Calculated properties

Q: What does HSE06+D3(BJ) + transition-state theory with a kT/h prefactor give for an O vacancy near the interface of an amorphous SiO2 layer on a MoS2 monolayer (2.5 Å into the amorphous SiO2 from interface 1, total charge +1, reaction: Si-H-Si → Si-Si + H on a nearby anion) (remark: one path at one site in one model; the products have a lower arrangement; not checked against measurements)?
A: The log10 k_r (s⁻¹, ZPE-corrected, T = 125 °C) is -12.7 and the log10 k_r (s⁻¹, ZPE-corrected, T = 400 °C) is -2.0.

Task: estimate the RPBE + transition-state theory with a kT/h prefactor result for an O vacancy near the interface of amorphous HfO2 on amorphous InGaZnO4 (0.7 Å into the amorphous HfO2 from interface 2, total charge 0, reaction: the O vacancy + H2 → 2 H on its cations) (remark: one path at one site in one model; a lower spin state wasn't relaxed; not checked against measurements).
Answer: log10 k_r (s⁻¹, ZPE-corrected, T = 125 °C) 5.6 and log10 k_r (s⁻¹, ZPE-corrected, T = 400 °C) 8.8

Task: estimate the HSE06 + transition-state theory with a kT/h prefactor result for an O vacancy near the Al2O3/Ga-terminated GaAs(001) interface (0.1 Å into the amorphous Al2O3 from interface 1, the upper cation-terminated (001) face of GaAs against Al2O3, total charge +1, reaction: H in the O vacancy → the vacancy + H on a nearby anion) (remark: one path at one site in one model; the products have a lower arrangement; not checked against measurements).
Answer: log10 k_r (s⁻¹, ZPE-corrected, T = 125 °C) 8.6 and log10 k_r (s⁻¹, ZPE-corrected, T = 400 °C) 10.6

Task: estimate the HSE06 + transition-state theory with a kT/h prefactor result for an N vacancy near the interface of Al2O3 on Al0.25Ga0.75N(0001) (1.5 Å into the Al0.25Ga0.75N from interface 1, the Ga face, (0001), of Al0.25Ga0.75N against Al2O3, total charge +2, reaction: H in the N vacancy → the vacancy + H on a nearby anion) (remark: one path at one site in one model; the products have a lower arrangement; not checked against measurements).
Answer: log10 k_r (s⁻¹, ZPE-corrected, T = 125 °C) 2.8 and log10 k_r (s⁻¹, ZPE-corrected, T = 400 °C) 7.2